Computed values

the gas-phase reaction CH2CCHCHCHCCH → CHCCHCCHCCH + H2 was studied in transition-state theory on PBE0-D3(BJ) with Lindemann falloff (remark: the same calculation in ωB97M-V missed its lab check on main-group rates), where its log10 of the rate constant in s⁻¹ (300 °C, in 100 Pa of N2) equals -19.6.
the breaking of the Si-N bond in a cluster model of SiCN, Si(NH2)3-N(CH3)SiH3, by HF with H3O⁺ participation in the aqueous phase (3 extra explicit H2O, [preassociated etchant] = 1 M, associative mechanism) was studied in LC-ωPBE-D3(BJ)/SMD//B3LYP-D4 (remark: this method missed its lab check), where its Gibbs energy of the first intermediate relative to the separated reactants (adduct, 25 °C) equals -58.7 kJ/mol, its Gibbs energy of the second transition state relative to the separated reactants (2 H transfers, 25 °C) equals -57.0 kJ/mol, its Gibbs energy of the second intermediate relative to the separated reactants (adduct, 25 °C) equals -99.6 kJ/mol and its Gibbs energy of the third intermediate relative to the separated reactants (adduct, 25 °C) equals -101.0 kJ/mol.
An O atom (bonded to 3 Ga; 3.19 Å from the defect) at interstitial H (charge -1; as a hydroxyl; nearest metals Ga at 2.4 Å, Ga at 2.5 Å, Ga at 2.9 Å, Ga at 3.0 Å and Ga at 3.2 Å) in amorphous GaZnO_x (Ga/Zn = 5/1) was studied in LAK on r²SCAN geometries (remark: such values missed their lab check; a learned potential made the glass; metals trap two of the electrons; includes a lasting rearrangement of the glass; the sign means little, as η is near 1), where its quadrupole coupling C_Q of ¹⁷O equals 4.15 MHz.
An O atom (bonded to 2 Si of the surface) of reacted RuO4 (split into ORu (on Ge and Si), 2 × O (on Ge and Si) and O (on Si)) on bare Si0.5Ge0.5(100), with buckled dimers (p(2×2)) (coverage 0.82 per nm²) was studied in HSE06 ΔSCF on r²SCAN+rVV10 geometries (remark: its lab check passed, but had no case like this; one random arrangement of the alloy; other products may be lower), where its core-level O 1s binding energy (from the vacuum level of the adsorbate-free surface, calibrated to one measured line) equals 536.35 eV.
Within r²SCAN+rVV10, a free-standing (110) film of 6 cation layers cut from tetragonal (P42/nmc) ZrO2 (indexed on a 3.6 × 3.6 × 5.2 Å cell, with 1 × (O replaced by NH) on each face per 26 Å² cell) (remark: not checked against measurements; the bare film is only metastable; it may have no barrier to the lower form; sensitive to the arrangement of H; only metastable) is found to have a change in ionisation energy from the bare film (from the bulk band edge, mean of both faces) of -0.96 eV.
the product complex of the gas-phase protolysis Ir(EtCp)(CO)2 + N2H4 → Ir(NH2NH)(CO)2 + EtCpH (singlet; EtCpH: 1-ethylcyclopentadiene) was studied in ωB97X-D3(BJ), where its H-C distance (bond that the reaction forms) equals 1.11 Å and its H-C Mayer bond order (bond that the reaction forms) equals 0.90.
an extra Ru atom in amorphous Sc2O3 (charge +1, Fermi level at mid-gap, mean over cells' lowest sites) was studied in DD-PBE0 on r²SCAN geometries (remark: not checked against measurements; a learned potential made the glass), where its solution energy (against a free Ru atom) equals -2.99 eV.
The N–H complex (N_O–H_i) in HfO2 (hafnium(IV) oxide) (Pca21, No. 29) (charge -1, spin 1/2, on the O site with 3 Hf at a mean 2.10 Å, about C1 symmetry, nucleus: Hf with 7 O at 2.06 to 2.22 Å, 3.54 Å from the atom with the most spin) was studied in r²SCAN on HSE06 geometries (remark: this charge is never the stable one; the electron may be partly the host's own), where its net spin on the atom (in its Voronoi cell) equals 0.025 electrons.
The Zr–H complex (Zr_Al–H_i) in wurtzite aluminium nitride (P63mc, No. 186) (charge -1, spin 1/2, about Cs symmetry, nucleus: Zr with 1 H at 1.85 Å and 5 N at 2.09 to 2.81 Å, part of the defect and with the most spin) was studied in DD-PBE0 on HSE06 geometries (remark: hardly checked against measurements for such a metal; much of the isotropic part may be the PAW potential's error; the isotropic part is numerically unsure by about 3 MHz; the orbital term is left out, and may be large; the isotropic part lacks core polarization), where its isotropic ⁹¹Zr hyperfine coupling a equals 79.3 MHz.
Within B2GP-PLYP-D3(BJ)//ωB97X-D3(BJ), the gas-phase dissociative ionization e⁻ + BMe3(SMe2) → BMe2(SMe2)⁺ + CH3 + 2 e⁻ (remark: not checked against measurements) is found to have a thermochemical threshold energy at 0 K of 8.55 eV.
Within RPBE//r²SCAN+rVV10, the etch step (*Ge)2(*GeH)Ge(SH) + HF(g) + H2O(g) → (*Ge)2(*GeH)GeF + H2O(g) + H2S(g) (HF replacing SH, with H2O as the proton's relay) on Ge(100)-(2×1) bearing one H and one SH per dimer, with the SH groups lined up along one side of the row (the site Ge atom begins bonded to S at 2.26 Å and to Ge at 2.45, 2.46, 2.50 Å, 1.28 nm² lateral cell) (remark: not checked against measurements) is found to have a co-adsorption energy of both molecules before reaction (negative if bound) of -0.39 eV, a reaction energy (from the separated reactants to the separated products) of 0.03 eV, a reaction energy (from the separated reactants to the separated products, at the best site found) of -0.04 eV, a reaction energy (from the separated reactants to the adsorbed products, before desorption) of 0.67 eV and a desorption energy of both gaseous products of -0.64 eV.
An O atom (bonded to 4 In; 3.08 Å from the defect) at an O vacancy (charge 0; the missing O was bonded to 3 In and 1 Ga; nearest metals In at 1.9 Å, In at 2.1 Å, In at 2.4 Å, Ga at 2.4 Å and Ga at 3.7 Å) in amorphous indium gallium zinc oxide with an atomic ratio of In:Ga:Zn = 3:2:1 was studied in HSE06 on r²SCAN geometries (remark: such values missed their lab check; a learned potential made the glass; it may ionize in a larger cell), where its quadrupole coupling C_Q of ¹⁷O equals -1.94 MHz.
the aqueous species Ti(OH)3–NHTi(OH)3 (reactant state, dash marks the bond to be attacked) was studied in ωB97M-V/SMD//B3LYP-D4, where its Ti-N Wiberg bond order (bond to the leaving group) equals 0.47, its intrinsic atomic orbital charge on the central Ti equals 1.41 e, its intrinsic atomic orbital charge on the leaving N equals -0.95 e, its HOMO energy equals -11.114 eV and its LUMO energy (may be a diffuse state) equals 0.473 eV.
Within DFT-PBEsol, a Cu dopant on a C site (Cu_C) in zincblende carborundum (net charge: +2, unpaired electrons: 1) (remark: rough, as its electronic state depends on the k-points) is found to have a distance from Cu to Si (the 3 nearest Si) of 2.20 Å and a distance from Cu to Si (the 4th nearest Si) of 2.22 Å.
An ordered monolayer of the thiol C11H25NS (R-SH → RS* + ½ H2, R = 11-aminoundecyl) on bare Ta(110) surface (4.35 molecules/nm², 1 per cell) was studied in rev-vdW-DF2 (remark: this kind of calculation missed its lab check), where its monolayer thickness (from the uncoated surface's top atom to the molecules', not counting H) equals 14.1 Å.
Within r²SCAN ΔSCF on HSE06 geometries, an Al atom (bonded to 5 O at 1.76 to 2.22 Å; 2.4 Å from the defect's centre; 4.2 Å into the amorphous Al2O3 from the interface) at an O vacancy (charge +2; 3.0 Å into the amorphous Al2O3 from the interface) in a stack of amorphous ZrO2 on amorphous Al2O3 (remark: atoms' shifts narrowly missed their lab check; one small model of the interface; includes a wider rearrangement of the stack; the frozen core made Al's shifts 12% off in test molecules) is found to have a core-level Al 2p binding-energy shift (relative to the same atom without the defect) of 0.89 eV.
The etch reaction CaF2(s) + PMe3(g) → CaF2(PMe3)(g) of crystalline CaF2 (Fm-3m) was studied in r²SCAN+rVV10, where its overall reaction energy per atom removed equals 3.74 eV.
Within DFT (r2SCAN), polar orthorhombic (Pca21) ZrO2 with Mg on 6.25% of the cation sites and compensating vacancies on 3.12% of the O sites (clamped to the polar phase's (001) plane at +2% biaxial strain, in its own lowest orientation, one quasi-random Zr30Mg2O62 cell) (remark: not checked against measurements) is found to have a shortest edge of the pseudocubic cell of 5.025 Å, a middle edge of the pseudocubic cell of 5.179 Å and a longest edge of the pseudocubic cell of 5.362 Å.
Within DFT (r2SCAN), an O atom (bonded to 3 In; 3.06 Å from the defect) at interstitial H (charge -1; as a hydroxyl; nearest metals Zn at 2.6 Å, In at 2.6 Å, In at 2.9 Å, In at 2.9 Å and In at 3.0 Å) in amorphous indium gallium zinc oxide with an atomic ratio of In:Ga:Zn = 2:1:2 (remark: such values missed their lab check; a learned potential made the glass; it may ionize in a larger cell; metals trap two of the electrons, and in HSE06 such forms are almost never as stable as charge +1) is found to have a quadrupole coupling C_Q of ¹⁷O of 5.50 MHz and a field-gradient asymmetry η of 0.18.
a single Cu atom adsorbed on the Pt(111) surface at 1/4 ML I coverage was studied in transition-state theory on RPBE (remark: not checked against measurements; the added element's arrangement is assumed; the prefactor is assumed, and may be tenfold off), where its rate per path of hopping in the easiest direction (25 °C) equals 2.4e+06 s⁻¹, its rate per path of hopping in the easiest direction (100 °C) equals 5.9e+07 s⁻¹, its rate per path of hopping in the easiest direction (250 °C) equals 2.4e+09 s⁻¹ and its rate per path of hopping in the easiest direction (400 °C) equals 2e+10 s⁻¹.
Within r²SCAN+rVV10 on rescaled rev-vdW-DF2 geometries, substitutional Rh on the Si site 3.1 Å below the Ni-terminated δ-Ni2Si(100) surface (b < a < c setting) (remark: the same calculation in rev-vdW-DF2 missed its lab check on pure metals; a whole plane shifted sideways, so it may depend on the slab's size) is found to have a segregation energy (from the like site 3.5 Å deep, negative if this site is favored) of -0.07 eV.
Within r²SCAN+rVV10, the band of the antisymmetric N-C stretch of CH3 bonded to N (mixed with the rock of CH3 bonded to N; the higher in wavenumber of 2 such; one mode per cell) at the reacting site after the step SiMe3(NMe2) → SiMe3* + NMe2* on bare Cu(111) (0.9 nm² cell) (remark: such values missed their lab check in r2SCAN+rVV10; the product may have lower forms) is found to have a harmonic wavenumber of 1131 cm-1.
The etch reaction SrF2(s) + 2 Hacnac(g) → Sr(acnac)2(g) + 2 HF(g) (acnac = 4-iminopent-2-en-2-olate) of crystalline SrF2 (Fm-3m) was studied in ωB97M-V//r²SCAN+rVV10 (remark: only r2SCAN+rVV10 has a lab check's verdict), where its overall reaction energy per atom removed equals 4.45 eV.
An O atom (bonded to 1 Ga and 2 Zn; 3.21 Å from the defect) at interstitial H (charge -1; as a hydroxyl; nearest metals Zn at 2.6 Å, Ga at 2.6 Å, Zn at 2.7 Å, Zn at 2.8 Å and Ga at 2.9 Å) in amorphous Ga-Zn oxide (Ga:Zn = 1:1) was studied in LAK on r²SCAN geometries (remark: such values missed their lab check; a learned potential made the glass; metals trap two of the electrons; the sign means little, as η is near 1), where its quadrupole coupling C_Q of ¹⁷O equals -3.53 MHz.